A surface Al atom (bonded to 3 N, and to C of the adsorbate; 1.8 Å below the adsorbate-free surface's top heavy atom) beside reacted GaMe3 (split into C2H6Ga (on Al and F) and CH3 (on Al)) on AlN(0001) with 0.75 F per top-layer Al atom (adsorption density 1.00 nm⁻²) was studied in r2SCAN on r2SCAN+rVV10 geometries (remark: the slab has an unscreened polarization field; other products may be lower), where its Bader atomic charge q(Al) in the electronic ground state equals 2.40 e and its Al Bader charge (core-hole state, incl. hole charge) equals 2.59 e.
Within r2SCAN on r2SCAN+rVV10 geometries, a surface Al atom (bonded to 9 Al, and to Al of the adsorbate; level with the adsorbate-free surface's top heavy atom; one of 3 alike) beside the adsorbed product of the step AlMe2* → AlMe* + Me* (earlier: AlMe3 monomer dissociates at its bond to Me) on bare Al(111) surface (adsorption density 0.91 nm⁻²) (remark: the product may have lower forms) is found to have a Bader atomic charge q(Al) in the electronic ground state of -0.13 e and an Al Bader charge (core-hole state, incl. hole charge) of -1.74 e.